Calculated properties

Ag2InBS4 (space group I-4), (102) surface; r2SCAN+rVV10; E_surf 0.56 J/m^2
orthorhombic GdMnO3, face: (1 0 0), u: Mn 4; r2SCAN+U with 4 eV on Mn; η_OER 0.95 V; reaction free energy of the OH* → O* step 2.18 eV; ΔG(*OH) 0.53 eV
triclinic Nb3S5 (space group No. 1); DFT-r2SCAN; bulk modulus B0 90 GPa
Cu5Ga9Se16 (space group P-4m2); DFT-r2SCAN; calculated band-gap energy 0.46 eV
orthorhombic Fe5Ni6Si (space group No. 47); DFT-r2SCAN; V/N 11.1 Å^3/atom
tetragonal BaNi2Zn9 (space group No. 141); r2SCAN+rVV10; elastic shear modulus 35 GPa; elastic modulus (E) 92 GPa
cubic perovskite BaSnO3; r2SCAN+rVV10; energy of the next band above the CBM at the same k-point, relative to the CBM 3.82 eV; minimum splitting between the top two valence bands near the VBM 0.00 eV; smallest principal effective mass of holes 1.92 m_0; highest hole effective mass in any crystal direction 1.92 m_0; absolute VBM offset between spin channels 0.00 eV; energy separation to the next band at the valence band maximum 0.00 eV
monoclinic Y7Mg3Ge8 (space group No. 4); DFT-r2SCAN; ΔHf -0.84 eV/atom
trigonal Ca18ScGa17Se18S27 (space group No. 156); DFT-HSE06; calculated SOC-corrected band gap 1.92 eV
monoclinic SrBiO3; DFT-HSE06; calculated lowest direct bandgap 2.02 eV; calculated SOC-corrected band gap 1.08 eV
CsCl-type LaIn (space group No. 221); r2SCAN+rVV10; magnetization M 0.00 μB per atom
rhombohedral LuBi3O6 (space group No. 148), Sr substituting for Lu; the study of a defect (r2SCAN, against HSE06's band edges); formation energy of the defect with the Fermi level at mid-gap, under growth conditions that favour it 0.31 eV